formula	space group	method	result
VCrSe4	P2/m, No. 10	r2SCAN+rVV10	density 5.647 g/cm³; mean distance to the nearest neighbour 2.489 Å; mean distance from V to its 6 nearest neighbours 2.492 Å; mean distance from Cr to its 6 nearest neighbours 2.493 Å
MgAs2	I4122	r²SCAN	density 3.983 g/cm³; mean distance to the nearest neighbour 2.528 Å; lattice constant a 7.943 Å; lattice constant c 4.603 Å; mean distance from the Mg site to its 4 nearest neighbours 2.669 Å
MgV2S2O4	C2/m, No. 12	r²SCAN	density 2.943 g/cm³; mean distance to the nearest neighbour 1.861 Å; lattice constant a 11.26 Å; lattice constant b 3.488 Å; lattice constant c 7.746 Å; β of the conventional cell 109.3 °
Mo2RhAl	P4/mmm, No. 123	r²SCAN	density 9.044 g/cm³; mean distance to the nearest neighbour 2.577 Å; lattice constant a 3.644 Å; lattice constant c 4.450 Å; mean distance from the Al site to its 12 nearest neighbours 2.776 Å